Computed values

compound	space group	case	functional	EA [eV]
Hf3Ti2S5Se5	Cm	sheet, 2 layers	r2SCAN	5.53